1. monoclinic HfO2, fluorine substitutional on oxygen, O_3c site, defect charge -1, N_def = 1×10²⁰ cm⁻³, scattering by carriers omitted: PBEsol (partly with r2SCAN force constants) + T-matrix and Boltzmann transport (remark: the same calculation in r2SCAN missed its lab check on dopants that give free carriers; the change in the bonds probably reaches beyond the atoms calculated; the host's anharmonic force constants fit less well than usual; sensitive to a small gap between the defect's levels) mean phonon-defect scattering rate from the mass change alone (1.5 THz) 0.00037 ns⁻¹, mean phonon-defect scattering rate from the mass change alone (2 THz) 0.0011 ns⁻¹, mean phonon-defect scattering rate from the mass change alone (3 THz) 0.0074 ns⁻¹, mean phonon-defect scattering rate from the mass change alone (4 THz) 0.057 ns⁻¹, mean phonon-defect scattering rate from the mass change alone (6 THz) 0.86 ns⁻¹, mean phonon-defect scattering rate from the mass change alone (8 THz) 8.8 ns⁻¹
2. a-InGaZnO4 cooled at a rate of 270 × 10¹² K/s, Zn atom (bonded to 4 O; 3.01 Å from the defect) at an O vacancy holding one H (charge -1; as H on metal; the missing O was bonded to 2 In, 1 Ga and 1 Zn; nearest metals In at 1.9 Å, Ga at 1.9 Å, Zn at 2.0 Å, In at 2.7 Å and Ga at 3.6 Å): r2SCAN (remark: not checked against measurements; a learned potential made the glass; it may ionize in a larger cell; metals trap two of the electrons, and in HSE06 such forms are almost never as stable as charge +1; without the cell's charged background, about 0.2 eV higher per unit of positive charge; with the core hole its sign may differ) initial-state Zn 1s binding-energy shift (relative to its element's mean in the defect-free film) 0.05 eV, initial-state Zn 1s binding-energy shift (relative to the same atom without the defect) 0.01 eV
3. Al (Fm-3m), Bi on Al's site: LAK + defect scattering theory residual resistivity in the dilute limit 1.57 μΩ cm per at.%
4. 3-atom Co nanocluster on the Si(100)-(2×1) surface whose dimer atoms are each terminated by one H, lowest-energy structure found, surface reactions included: PBEsol (remark: the same calculation in r2SCAN+rVV10 missed its lab check; an atom lies within the surface; it reacts with the surface, and a lower structure may well be missing) binding energy per atom against isolated adatoms (positive if bound) 0.08 eV, energy per atom relative to the bulk metal 0.81 eV, binding energy per atom against free atoms (positive if bound) 5.01 eV
5. adsorbed CF4 on clean Pnma NiSi(010), with b the shortest cell edge, undissociated, 0.89 molecules/nm²: r2SCAN+rVV10 (remark: the thin slab distorts; the surface is metastable, as it has a lower form) deformation energy of the surface 0.00 eV, deformation energy of the adsorbate 0.00 eV, interaction energy of the deformed adsorbate and surface -0.21 eV, nonlocal dispersion term of the adsorption energy -0.16 eV, zero-point energy change on adsorption 0.01 eV, highest harmonic wavenumber of the adsorbate 1246 cm-1
6. single Rh adatom on Rh(111) at an C coverage of 0.25 ML: RPBE (remark: the same calculation in r2SCAN+rVV10 missed its lab check on metal adatoms; the added element's arrangement is assumed) adsorption energy from the free atom (negative if bound) -6.155 eV
7. bare Ru(0001), ordered monolayer of the carboxylic acid C13H10O2 (R-COOH → RCOO* + ½ H2, R = biphenyl-4-yl), 3.17 molecules per nm², 1 per cell: rev-vdW-DF2 (remark: this kind of calculation missed its lab check; such changes were mostly too negative) change in work function on coating -1.50 eV
8. appearance of Cl⁺ from gaseous WF3Cl under electron impact (co-products: WF3 + 2 e⁻): r2SCAN-D4//ωB97X-D3(BJ) (remark: not checked against measurements; a ground state's spin is unsure) thermochemical threshold energy at 0 K 17.04 eV
9. amorphous HfF4, reaction Hf(OCH3)* + F* + CH3OH(g) → Hf(OCH3)2* + HF(g) at a top Hf atom (originally bonded to 6 F), 1.39 nm² cell: HSE06-D3(BJ)//r2SCAN+rVV10 (remark: not checked against measurements; one site of one small amorphous model) reaction energy of the ligand's uptake 0.07 eV
10. cubic MgO (Fm-3m), chromium interstitial defect, chemical potentials referenced to the elemental phases: rev-vdW-DF2 with HSE06 band edges (remark: a lower state may be missing; not checked against measurements) formation energy with Fermi level in mid gap 9.11 eV, most stable charge with Fermi level in mid gap 2 e
11. gaseous Zn(OMe)2⁻, doublet, anion of: dimethoxozinc: ωB97X-D3(BJ) Hirshfeld charge on the Zn atom 0.09 e, least positive Hirshfeld charge on one methoxo ligand -0.55 e, most positive Hirshfeld charge on one methoxo ligand -0.54 e, Hirshfeld spin population on the Zn atom 0.81, lowest Hirshfeld spin population on one methoxo ligand 0.07, highest Hirshfeld spin population on one methoxo ligand 0.13
12. gas-phase dissociative ionization e⁻ + W(OMe)2 → W(OMe)⁺ + OCH3 + 2 e⁻: ωB97M-V//ωB97X-D3(BJ) (remark: not checked against measurements; a ground state's spin is unsure) thermochemical threshold energy at 0 K 12.35 eV